Computed values

Task: estimate the HISS result for interstitial O near the interface of amorphous ZrO2 on amorphous Al2O3 (5.3 Å into the amorphous ZrO2 from interface 1, bonded to 1 O + 2 Zr at charge +2, bonded to 3 Zr at charge -2) (remark: one site in one model; the same calculation in HSE06 missed its lab check).
Answer: thermodynamic charge-state transition energy (+1/0) measured from the valence band top of amorphous ZrO2 2.03 eV